DFT results

- As₂S₂Se [R3m, rhombohedral]: r2SCAN+rVV10 (remark: doubtful) hole mass (harmonic mean over directions) 0.403 m_e